Calculated properties

According to r2SCAN meta-GGA, near-interfacial V_O defect with one N atom added, a-Al₂O₃ on a-InGaZnO₄ (0.6 Å into the a-Al₂O₃ from interface 1) (remark: one site in one model; a metastable level in HSE06; the glass itself may hold the carrier; includes a wider rearrangement of the stack; its depth differs with its charge; the same calculation in HSE06 missed its lab check) has an E(+2/+1) − E_V, with E_V of amorphous InGaZnO₄ of 1.01 eV and an E(+1/0) − E_V, with E_V of amorphous InGaZnO₄ of 0.68 eV. At the HISS level, an O vacancy with added N near the interface of amorphous SiO2 on amorphous InGaZnO4 (1.2 Å into the amorphous InGaZnO4 from interface 2) (remark: one site in one model; the same calculation in HSE06 missed its lab check) shows an E(0/-1) − E_V, with E_V of amorphous InGaZnO₄ of 1.88 eV.